crystal & symmetry & case & method & remark & result \\
\hline
(0001)-oriented wurtzite Al0.67Sc0.33N between shorted (111)-oriented platinum electrodes & - & 8 cation planes thick, ordered alloy with zigzag chains of the rarer cation, fcc Pt strained to fit the film, abrupt single-domain model, with Ta in place of the metal of the electrode's first plane at its top interface, at the bottom electrode & spin-polarized r2SCAN+rVV10 on geometries relaxed without spin & the same calculation in r2SCAN+rVV10 missed its lab check; an electrode reconstructed; includes any change in the interface's bonding & electron barrier change ΔΦn upon polarization switching (away from the electrode minus toward it) -0.40 eV \\
Nb_i in a-SiCN:H ([H] = 39 at.%) & - & in charge state +3, EF = (E_VBM + E_CBM)/2, averaged over the most favourable site per cell & DD-PBE0 on r2SCAN geometries & not checked against measurements; the glass is a bond-switching model; the glass settled further in some cells & dissolution energy with respect to a free Nb atom -0.16 eV \\
CH2CHC adsorbed on the Rh(100) surface & - & - & optB88-vdW//rev-vdW-DF2 & the same calculation in rev-vdW-DF2 missed its lab check & ΔEf [CH4(g)/H2(g) reference] 2.39 eV \\
surface reaction CH3CH2I(ads) → C2H5(ads) + I(ads) on Ru(0001) precovered with 1.9 ethylcyclopentadienyl groups per nm² & - & 1.59 nm² surface supercell & optB88-vdW//rev-vdW-DF2 & the same calculation in rev-vdW-DF2 missed its lab check on clean surfaces' barriers; the clean surface's cell may differ in width; further bonds break past the saddle & transition-state energy relative to that on the clean surface, both referenced to the gas phase 0.16 eV \\
baddeleyite (ZrO2) & - & Cr atom occupying a Zr lattice site, charge 0, spin 1, about C1 symmetry, nucleus: O with 1 Cr at 1.80 Å and 2 Zr at 2.15 to 2.20 Å, 1.8 Å from the atom with the most spin & DD-PBE0 on HSE06 geometries & - & a_iso(¹⁷O) 4.88 MHz; anisotropic part b of the ¹⁷O hyperfine interaction (A∥ = a_iso + 2b) -5.90 MHz; oxygen-17 quadrupole coupling constant (QCC) -3.10 MHz; atomic spin population (Voronoi partitioning) -0.023 electrons \\
amorphous indium gallium zinc oxide with an atomic ratio of In:Ga:Zn = 1:2:1 & - & O atom (neighbours Ga at 1.83 Å (which has 4 O), Ga at 1.85 Å (5 O), Zn at 1.97 Å (4 O), Ga at 2.31 Å (4 O); 3.03 Å from the defect) at an O vacancy (charge 0; the missing O was bonded to 1 In and 2 Ga; nearest metals Ga at 1.5 Å, Ga at 1.6 Å, In at 2.3 Å, Zn at 2.9 Å and Zn at 2.9 Å) & r2SCAN meta-GGA & such values missed their lab check; a learned potential made the glass & ¹⁷O NMR quadrupolar coupling parameter C_Q -2.75 MHz; asymmetry parameter η of the electric field gradient tensor 0.37 \\
alpha-quartz SiO2 & P3221 & S atom occupying an O lattice site adjacent to a Zr atom occupying a Si lattice site, charge -1, spin 1/2, about C1 symmetry, nucleus: O with 2 Si at 1.62 Å, 3.3 Å from the atom with the most spin & r2SCAN on HSE06 geometries & - & oxygen-17 quadrupole coupling constant (QCC) -5.08 MHz; atomic spin population (Voronoi partitioning) 0.015 electrons \\
rearranged form of fluorinated wurtzite ZnO(10-10), with F & - & recoil ejection of O from the surface, kick along the outward normal to the O atom, which has 3 O-Zn bonds to the surface and lies 1.73 Å below the highest atom, 1.34 nm² cell at 0 K & RPBE on r2SCAN geometries & not checked against measurements & unrelaxed removal energy of neutral O (all atoms fixed) 5.89 eV \\
α-Al2O3 & - & interstitial Ni atom, charge -1, spin 1/2, about C1 symmetry, nucleus: O with 3 Al at 1.82 to 1.90 Å and 1 Ni at 1.97 Å, 1.97 Å from the atom with the most spin & HSE06 hybrid DFT & this charge is never the stable one & p contribution to the site's PAW-sphere spin magnetisation 0.096 electrons \\
reaction Ru(chd)(CO)* → Ru(chd)* + CO* on Ru/Si-terminated CsCl-type RuSi(110) precovered with 14.4 Si per nm² & - & 0.97 nm² cell, chd: 1,3-cyclohexadiene & r2SCAN+rVV10//rev-vdW-DF2 & the same calculation in rev-vdW-DF2 missed its lab check on clean surfaces' barriers; the saddle has no imaginary mode on a rigid slab & transition-state energy relative to that on the clean surface, both referenced to the gas phase 0.45 eV \\
amorphous indium gallium zinc oxide with an atomic ratio of In:Ga:Zn = 1:3:2 & - & O atom (bonded to 3 Ga; 3.54 Å from the defect) at an O vacancy (charge +2; the missing O was bonded to 2 Ga and 1 Zn; nearest metals Ga at 1.9 Å, Zn at 2.1 Å, Ga at 2.6 Å, Ga at 3.2 Å and Zn at 3.3 Å) & HSE06 on r2SCAN geometries & such values missed their lab check; a learned potential made the glass & ¹⁷O NMR quadrupolar coupling parameter C_Q 4.81 MHz \\
amorphous In-Ga oxide (In:Ga = 1:1) & - & Ga atom (bonded to 5 O at 1.80 to 2.10 Å), defect-free, quenched sample 5 & r2SCAN meta-GGA & such values missed their lab check; a learned potential made the glass & ⁷¹Ga C_Q -11.4 MHz; asymmetry parameter η of the electric field gradient tensor 0.75 \\
amorphous indium gallium zinc oxide with an atomic ratio of In:Ga:Zn = 3:2:1 & - & O atom (bonded to 2 In, 1 Ga and 1 Zn; 2.48 Å from the defect) at an O vacancy with one H 2.3 Å away (charge -1; as H on metal; the missing O was bonded to 2 In and 2 Ga; the metals nearest to the vacant site are In at 1.8 Å, Ga at 2.2 Å, In at 2.4 Å, Ga at 2.4 Å and In at 2.8 Å) & LAK on r2SCAN geometries & such values missed their lab check; a learned potential made the glass; metals trap two of the electrons, and in HSE06 such forms are almost never as stable as charge +1 & ¹⁷O NMR quadrupolar coupling parameter C_Q -3.11 MHz \\
anatase TiO2(001) following replacement of oxygen by fluorine on the bare surface, 10.9 O/nm² removed and 2 F added per O & - & surface unit cell of 1.28 nm² & HSE06//r2SCAN+rVV10 & a rebuilt layer, which a real surface needn't reach; the starting surface has a lower form & highest occupied state of the slab's upper half relative to the vacuum level -10.40 eV; conduction band edge of the slab's upper half on the absolute (vacuum) scale -6.48 eV \\
Al2Pt & Fm-3m & Sn diffusing by the vacancy mechanism, substituting for Al, as a complex with a vacant Al site & RPBE on r2SCAN geometries & not checked against measurements & solute–vacancy binding energy (positive = attractive) 0.24 eV \\
ferroelectric o-phase (Pca21) HfO2 (001) layer between two grounded W (110) contacts & - & 8 cation planes thick, bcc W strained to fit the film, abrupt single-domain model, polarization counted from cubic fluorite, with 1 O added for each outermost cation at its top interface, polarized away from the top interface & r2SCAN+rVV10 & not checked against measurements & internal electric field along the film normal (positive along the polarization) 1.0 MV/cm \\